Calculated properties

crystal & symmetry & system & functional & remark & vacuum work function [eV] \\
\hline
Hf2PtCu & P4/mmm & (110) surface, 4.7 Å film & PBE & - & 4.01 \\
NbWO$_4$ (niobium tungsten oxide) & - & (100)-oriented film, ~11 Å thick ({110} of the parent tetragonal lattice), outermost O replaced by S & PBE & - & 4.91 \\
MnP-type PdGe & Pnma & (001) surface, 6.2 Å film & PBE & - & 4.07 \\
AgFeAs (silver iron arsenide) & P4/nmm & (001)-oriented surface, t$_{film}$ = 12.2 Å & PBE & doubtful & 3.52 \\
LiYAlSi2 & Imm2 & (100) surface, 8.1 Å film & PBEsol & - & 3.83 \\
Ge1 Sb2 Se4 & R3m & two-dimensional (2D) nanosheet, 2-layer slab & LDA & doubtful & 5.91 \\
Ti$_2$WSi$_6$ (titanium tungsten silicide) & C2/m & (100)-oriented surface, t$_{film}$ = 8.1 Å & PBEsol & - & 4.24 \\
Ir$_4$Cd intermetallic & R$\bar{3}$m & (10$\bar{1}$1)-oriented surface, t$_{film}$ = 4.7 Å & PBEsol & - & 5.10 \\